According to vdW-DF-C09, the (010) facet of SrAgAl2Si (strontium silver aluminum silicide) in Imm2 (d_slab = 6.6 Å) (remark: doubtful: it includes the strain energy of another functional's geometry) has a surface energy γ of 1.21 J/m².
At the SevenNet-l3i5 (machine-learned potential) level, the (100) surface of BaCrS2 in P4/nmm (6.8 Å film) shows a surface energy γ of 0.45 J/m².
At the MS-PBEl level, the (001) facet of Dy-Ni-In compound DyNiIn2 in Cmcm (d_slab = 3.7 Å) (remark: doubtful: it includes the strain energy of another functional's geometry) shows a surface energy γ of 1.26 J/m².
At the DFT-PBEsol level, the (010) surface of Cr2B in Fddd (7.3 Å film) shows a surface energy γ of 3.96 J/m².
According to DFT-HSE06, the (10-10) facet of Pd-Ni compound PdNi5 in P-3m1 (d_slab = 11.0 Å) (remark: doubtful: it includes the strain energy of another functional's geometry) has a surface energy γ of 1.60 J/m².
At the PET-OMat-S+D3(BJ) (machine-learned potential) level, GaAlS2Se(010) in Cm (d_slab = 11.2 Å) shows a surface energy γ of 0.53 J/m².
At the SevenNet-0 (machine-learned potential) level, the (100) surface of Sc2PdZn6 in C2/m (9.0 Å film) (remark: doubtful) shows a surface energy γ of 1.01 J/m².
According to DFT-r2SCAN, the (110) surface of Y2Ni3 in Cmce (6.6 Å film) has a surface energy γ of 1.59 J/m².
At the EAM (force field) level, the (10-10) surface of Ti3MoAl2 in P-3m1 (3.9 Å film) shows a surface energy γ of 1.39 J/m².
At the optB86b-vdW level, the (001) facet of YZr2N3 (yttrium zirconium nitride) in I4/mmm (d_slab = 7.0 Å) (remark: doubtful: it includes the strain energy of another functional's geometry) shows a surface energy γ of 1.93 J/m².
At the DFT-PBEsol level, the (100) facet of Cu2SnTe3 (copper tin telluride) in Imm2 (d_slab = 6.5 Å) shows a surface energy γ of 0.40 J/m².
At the r2SCAN+rVV10 level, the (001) surface of Pt2Pd8Sn in C2/m (5.9 Å film) shows a surface energy γ of 2.37 J/m².
According to DFT-r2SCAN, the (010) facet of Ti-Ta-Mo compound TiTaMo4 in Cmmm (d_slab = 9.5 Å) has a surface energy γ of 4.12 J/m².
According to DFT-PBEsol, the (110) facet of Rb4HfTe4 (rubidium hafnium telluride) in I-42m (d_slab = 10.5 Å) has a surface energy γ of 0.20 J/m².
At the DFT (LDA) level, the (110) facet of Sc-Rh-Cu-Al compound ScRhCuAl in F-43m (d_slab = 8.7 Å) (remark: doubtful: it includes the strain energy of another functional's geometry) shows a surface energy γ of 1.62 J/m².
At the PET-OMat-S (machine-learned potential) level, the (10-10) surface of Be2Re in P63/mmc (7.5 Å film) shows a surface energy γ of 3.56 J/m².